substitutional Ge_(1−x)Cd_x (Fd-3m, x = 3.12%, [Cd] = 1.4×10²¹ cm⁻³), periodic array of neutral dopants, at the undoped r2SCAN lattice, conduction band edge taken at L by r²SCAN (remark: not checked against measurements) -> spin-orbit correction to the Fermi level's depth below the valence band maximum of the undoped host with rigid bands at the same hole density 0.094 eV